Computed values

Calculations on Y4NiAu3 (space group Pmm2) with r²SCAN with spin-orbit coupling yield an average spin splitting at the Fermi level (r2SCAN) of 71 meV. With symmetry alone (an inversion centre), we obtain for Y4Ge2N (space group I4/mmm) an average spin splitting at the Fermi level (r2SCAN) of 0.000 meV. With r²SCAN with spin-orbit coupling, we obtain for Y3Au4Zn2 (space group Amm2) an average spin splitting at the Fermi level (r2SCAN) of 91 meV. With r²SCAN with spin-orbit coupling, we obtain for Y4Au3Ge (space group Amm2) an average spin splitting at the Fermi level (r2SCAN) of 80 meV. With r²SCAN with spin-orbit coupling, we obtain for Y2CuGe (space group Amm2) an average spin splitting at the Fermi level (r2SCAN) of 16 meV.